DFT results

[r2SCAN] La2PdAgSb4 in P-4m2, Au substituting for Pd, 1 in 4: unit cell dimension a = 4.438 Å, c lattice constant = 10.68 Å, average bond length at the dopant site (4 nearest neighbors) = 2.856 Å, ΔV_atom/V_atom = 0.315 %
[HSE06] MoTaTi2Si4 in Pmm2, neutral Mo monovacancy (VMo), 32-atom supercell: DOS within ~0.4 eV of E_F = 0.358 states/eV per atom
[PBEsol] MnFr2Cl4 in I4/mmm, neutral Mn monovacancy (VMn), 28-atom cell, chemical potentials of the pure elements: formation enthalpy = 1.76 eV
[PBEsol] CuPd2Sc3 in P-3m1: DOS within ~0.4 eV of E_F = 0.741 states/eV per atom, shear modulus (VRH average) = 39.21 GPa, Young's modulus (Voigt–Reuss–Hill average) = 105.7 GPa, stiffness matrix element C11 = 173.7 GPa, stiffness matrix element C12 = 90.09 GPa, stiffness matrix element C13 = 82.79 GPa
[WC] Au3Cu in Pm-3m, Hg substituting for Au, 4.17% Hg: DOS within ~0.4 eV of E_F = 0.309 states/eV per atom
[PET-OMat-S (machine-learned potential)] In3ZnCo4Ir4Hf4 in P-43m: cell volume per atom = 16.0 Å³/atom
[r2SCAN] SrScCuSeTe2 in Cmcm: calculated direct band gap = 0.891 eV
[r2SCAN] Sc4ZnC2Bi in P-6m2, substitutional Hf impurity at the Sc site (HfSc) (site 2 of 2), site fraction 1/16: DOS within ~0.4 eV of E_F = 0.531 states/eV per atom
[MACE-MPA-0 (machine-learned potential)] NaCdPS4 in I-4: B_0 = 24 GPa
[PET-MAD-S 1.6 (machine-learned potential)] Cs2PoI6 in Fm-3m, substitutional Hf impurity at the Po site (HfPo), site fraction 1/4: energy of substitution = -3.99 eV
[HSE06] Ni3IrSc2 in R-3m: DOS within ~0.4 eV of E_F = 0.605 states/eV per atom
[r2SCAN] ZnIn2S2Se2 in P1, I substituting for Se (site 2 of 2), 1 in 10: unit cell dimension a = 5.668 Å, lattice parameter b = 5.690 Å, c lattice constant = 6.981 Å, average bond length at the dopant site (3 nearest neighbors) = 2.908 Å, ΔV_atom/V_atom = 3.008 %
[PET-MAD-S 1.6 (machine-learned potential)] Sn2GaPtBa in I4mm: stiffness matrix element C44 = 37.79 GPa, Poisson's ratio ν_H in the Hill approximation = 0.281
[HSE06] Ni2TaP2, (11-20)-oriented slab, with a thickness of about 15 Å, orientation given in the ordered crystal's own axes: E_vac − E_F = 4.83 eV
[r2SCAN] Y3AgZn2 in P4/mmm, (110) surface, 10.0 Å film: E_vac − E_F = 3.48 eV
[PET-OMat-S (machine-learned potential)] Ti2Pd2InSb in Fdd2, neutral Pd interstitial, 24-atom cell, from the pure elements: formation enthalpy = -0.03 eV